Computed values

Task: estimate the DFT (r2SCAN) result for TiS2 (I4_1/amd).
Answer: average DOS within approximately ±0.2 eV of the Fermi level 0.101 states/eV per atom